Simulation summary

Formula; Space group; Case; Theory; Remark; Energy of formation [eV/atom]
InB5P6; Amm2; -; rev-vdW-DF2; -; 0.26
Cr5B4C2; Cmmm; -; PBE; -; -0.09
ordered Mg0.5Zn0.5Au3; P4/mmm; -; r2SCAN; -; -0.26
LaGaSc2O6; R3; -; MACE-MPA-0+D3(BJ) (machine-learned potential); -; -3.29
CoPtGeSi; P21; -; PET-OMat-S (machine-learned potential); -; -0.31
ZnSn3O4; P4mm; -; PBE+D3(BJ); -; -1.26
CoNiCu2; P4mm; -; vdW-DF-C09; doubtful: it includes the strain energy of another functional's geometry; 0.05
ordered W0.5Mo0.5S0.25Te1.75; Cm; -; PBE; doubtful: it includes the strain energy of another functional's geometry; -0.21
SrMn2As2; P-3m1; spins ferromagnetic; LDA; doubtful: it includes the strain energy of another functional's geometry; -0.37
LiLu4GaS8; F-43m; -; optB88-vdW; -; -1.97
PtPdSe4; P21/c; -; LDA; doubtful: it includes the strain energy of another functional's geometry; -0.24
barium titanium sulfide; P63/mmc; -; PBE; doubtful: it includes the strain energy of another functional's geometry; -1.71